first intermediate in the aqueous cleavage of the Si-H bond of Si(AsH2)(SiH3)(OH)-H (a cluster model of silicon with arsenic) by F⁻, 3 further explicit waters, etchant at 1 mol/L, associative path; at this point: adduct / B3LYP-D4/C-PCM / Si–H distance to the leaving group: 1.491 angstrom / silicon–fluorine distance in the new bond: 1.797 angstrom / angle of the new bond relative to the bond to the leaving group: 89 deg
amorphous In-Ga-Zn oxide (In:Ga:Zn = 5:1:6), O atom (bonded to 1 In, 1 Ga and 2 Zn; 2.87 Å from the defect) at interstitial H (charge -1; as H on metal; nearest metals Zn at 1.6 Å, In at 2.0 Å, Zn at 3.0 Å, Ga at 3.1 Å and Zn at 3.2 Å) / LAK on r2SCAN geometries (remark: such values missed their lab check; a learned potential made the glass; usually not the lowest form at this charge) / nuclear quadrupole coupling constant C_Q of ¹⁷O: 2.70 MHz
Al<sub>2</sub>Ca<sub>3</sub>Ge<sub>2</sub> (Immm), r²SCAN geometry, a < b < c setting / DFT (PBEsol) / ρλ along the a axis at constant λ: 22.8 ×10⁻¹⁶ Ω m² / ρλ along the b axis at constant λ: 31.2 ×10⁻¹⁶ Ω m² / resistivity–mean free path product for transport along c, constant-λ approximation: 258 ×10⁻¹⁶ Ω m² / ρ<sub>0λ</sub> from the directionally averaged conductivity in the constant-mean-free-path approximation: 37.6 ×10⁻¹⁶ Ω m²
amorphous InGaZnO<sub>4</sub> quenched at 3 K/ps, O atom (bonded to 2 In and 2 Zn; to 2 In and 1 Zn without the defect; 2.46 Å from the defect) at interstitial H (charge -1; as H on metal; nearest metals Zn at 1.8 Å, In at 1.9 Å, Zn at 2.5 Å, In at 3.4 Å and Zn at 3.5 Å) / r2SCAN meta-GGA (remark: not checked against measurements; a learned potential made the glass; usually not the lowest form at this charge; includes a lasting rearrangement of the glass; without the cell's charged background, about 0.2 eV higher per unit of positive charge; with the core hole its sign may differ) / initial-state O 1s core-level shift (CLS) from the mean O binding energy in the defect-free film: -0.14 eV / O 1s binding energy shift in the initial-state approximation, relative to the same atom without the defect: 0.10 eV
bare Ru(0001), full inhibitor layer of (diethylamino)trimethylsilane (bound by SiMe3(NEt2) → SiC7H18N* + ½ H2), 1.57 nm² cell, 1.9 molecules per nm² / r2SCAN+rVV10 / maximum pinhole diameter after loss of the most weakly bound molecule: 6.6 angstrom / van der Waals footprint of the molecules as a fraction of the surface area: 0.90 / maximum opening diameter: 1.5 angstrom / mean height of the topmost atoms of the molecules above the surface: 5.5 angstrom
Si<sub>2</sub>W (I4/mmm), cobalt substitutional on tungsten, Δμ<sub>i</sub> ≤ 0 and vacancy E<sub>f</sub> ≥ 0 as the only bounds on the rich limits, no limits from other compounds / PBEsol on r2SCAN geometries (remark: not checked against measurements; may not be converged with the cell's size; the lone guest isn't fully relaxed) / defect formation energy of dissolved Co, W-rich chemical potentials, bulk Co reference: 1.53 eV / defect formation energy of dissolved Co, Si-rich chemical potentials, bulk Co reference: 0.19 eV
4H-CSi, migration of the B<sub>Si</sub>–Vac<sub>Si</sub> pair, path: the lowest for long-range travel within one plane, charge 0 / HSE06 hybrid DFT (remark: not checked against measurements) / barrier height for migration: 7.19 eV
Cu (Fm-3m), Ta on Cu's site / RPBE (remark: the same calculation in PBEsol missed its lab check) / elastic dipole P, with P<sub>ij</sub> = P δ<sub>ij</sub> (positive for expansion of the host): 5.8 eV